formula & system & method & remark & result \\
\hline
fluorinated m-ZrO2(-111) with 18.0 F/nm² & reaction Zr(acac)2* + F* + Sn(acac)2(g) → Zr(acac)3* + SnF(acac)(g) at a top Zr atom (originally bonded to already come out onto the surface, 6.4 Å from its site, and has 6 F), in a rebuilt form of the surface, 1.33 nm² cell & ωB97M-V//r2SCAN+rVV10 & not checked against measurements; crowded by its periodic images; includes a rearrangement of the surface; the surface has many rebuilt forms, and lower ones may exist; the surface is metastable, as it has a lower form & reaction energy of the ligand's uptake -0.27 eV \\
amorphous SiO2 with 4.1 OH per nm² & band of the umbrella of CH3 bonded to N (4 modes per cell) at the reacting site after the step O-H* + SiMe2(NMe2)2 → O-SiMe(NMe2)2* + CH4, 1.5 nm² cell & r2SCAN+rVV10 & such values missed their lab check in r2SCAN+rVV10; one small patch, and a learned potential made the glass; the product may have lower forms & harmonic wavenumber (intensity-weighted mean) 1442 cm-1; harmonic wavenumber with D in place of H 1081 cm-1 \\